[r²SCAN+rVV10 shifted to the HSE06 gap] BaLaAgTeS2 (Cmcm): long-wavelength index of refraction = 2.47, optical dielectric constant = 6.11, n(589 nm) = 2.68, birefringence Δn at long wavelengths = 0.059, birefringence at 589 nm = 0.098, direct absorption edge (α = 1 μm⁻¹) = 2.78 eV
[r²SCAN+rVV10 shifted to the HSE06 gap] KSnS₄ (#14): long-wavelength index of refraction = 2.28, optical dielectric constant = 5.21, n(589 nm) = 2.45, birefringence Δn at long wavelengths = 0.195, birefringence at 589 nm = 0.238, direct absorption edge (α = 1 μm⁻¹) = 2.55 eV
[r²SCAN shifted to the HSE06 gap] AgAl(SO4)2 (C2/m): long-wavelength index of refraction = 1.63, optical dielectric constant = 2.67, n(589 nm) = 1.65, birefringence Δn at long wavelengths = 0.027, birefringence at 589 nm = 0.028, reciprocal dispersive power = 83
[r²SCAN+U shifted to the HSE06 gap] ScWO₄ (#65): long-wavelength index of refraction = 2.31, optical dielectric constant = 5.33, n(589 nm) = 2.44, birefringence Δn at long wavelengths = 0.268, birefringence at 589 nm = 0.338, direct absorption edge (α = 1 μm⁻¹) = 3.30 eV
[r²SCAN+U shifted to the HSE06 gap] brannerite-type MnV₂O₆ (#12): long-wavelength index of refraction = 2.46, optical dielectric constant = 6.03, n(589 nm) = 2.69, birefringence Δn at long wavelengths = 0.288, birefringence at 589 nm = 0.399, direct absorption edge (α = 1 μm⁻¹) = 2.36 eV
[r²SCAN+rVV10 shifted to the HSE06 gap] K2NaAlP2 (Ibam): long-wavelength index of refraction = 2.38, optical dielectric constant = 5.68, n(589 nm) = 2.61, birefringence Δn at long wavelengths = 0.083, birefringence at 589 nm = 0.092, direct absorption edge (α = 1 μm⁻¹) = 2.79 eV
[r²SCAN+U+rVV10 shifted to the HSE06 gap] KCrVBr₆ (#163): long-wavelength index of refraction = 1.95, optical dielectric constant = 3.80, n(589 nm) = 1.39, birefringence Δn at long wavelengths = 0.113, birefringence at 589 nm = 0.532, direct absorption edge (α = 1 μm⁻¹) = 1.83 eV
[r²SCAN shifted to the HSE06 gap] LiY(CN₂)₂ (#60): long-wavelength index of refraction = 1.93, optical dielectric constant = 3.71, n(589 nm) = 1.97, birefringence Δn at long wavelengths = 0.655, birefringence at 589 nm = 0.715, reciprocal dispersive power = 27
[r²SCAN+rVV10 shifted to the HSE06 gap] RbAuBrCl₂ (#12): long-wavelength index of refraction = 2.58, optical dielectric constant = 6.65, birefringence Δn at long wavelengths = 1.006, birefringence at 589 nm = 0.331, direct absorption edge (α = 1 μm⁻¹) = 1.23 eV, calculated onset energy in excess of the band gap Eg = 0.09 eV
[r²SCAN shifted to the HSE06 gap] Na₆InCl₈ (#225): long-wavelength index of refraction = 1.82, optical dielectric constant = 3.30, n(589 nm) = 1.66, direct absorption edge (α = 1 μm⁻¹) = 1.18 eV, calculated onset energy in excess of the band gap Eg = 0.31 eV, direct absorption edge (α = 10 μm⁻¹) = 1.18 eV
[r²SCAN+rVV10 shifted to the HSE06 gap] KCuTiBr₆ (#5): long-wavelength index of refraction = 2.20, optical dielectric constant = 4.83, n(589 nm) = 2.81, birefringence Δn at long wavelengths = 0.307, birefringence at 589 nm = 1.023, direct absorption edge (α = 1 μm⁻¹) = 1.87 eV
[r²SCAN+rVV10 shifted to the HSE06 gap] RhH₂F₆ (#15): long-wavelength index of refraction = 1.68, optical dielectric constant = 2.84, n(589 nm) = 1.76, birefringence Δn at long wavelengths = 0.176, birefringence at 589 nm = 0.233, direct absorption edge (α = 1 μm⁻¹) = 2.50 eV